Calculations on AgAlHfPd [F-43m] with r2SCAN yield a formation energy of -0.5 eV per atom.

With LDA, we obtain for HfNb4Ta3 [P4/mmm] (remark: doubtful: it includes the strain energy of another functional's geometry) a formation energy of 0.0 eV per atom.

With optB88-vdW, we obtain for BaGa3Rh2 [P6/mmm] (remark: doubtful: it includes the strain energy of another functional's geometry) a formation energy of -0.5 eV per atom.

With BEEF-vdW, we obtain for HfTi2GaB [P4/mmm] a formation energy of -0.4 eV per atom.

Experiment gives O2SSc2 (hexagonal, P63/mmc) a formation enthalpy of -1828 kJ/mol, or -3.789 eV/atom (298 K). With PBEsol, we obtain for O2SSc2 [Immm] a formation energy of -3.1 eV per atom.

With PBEsol, we obtain for IrNi4PtRu2Si4 [I4mm] a formation energy of -0.5 eV per atom.

With BEEF-vdW, we obtain for HgSeTeZn [R3m] a formation energy of -0.3 eV per atom.

Calculations on AgNaS [P6_3/mmc] with PBEsol yield a formation energy of -0.6 eV per atom.